Simulation summary

crystal & space group & method & result \\
\hline
alpha-hexacelsian (barium aluminosilicate) & - & r2SCAN & magnetic moment per atom 0.0 μB per atom \\
KSiON & Cmce & r2SCAN & ΔE$_{f}$ -1.7 eV/atom \\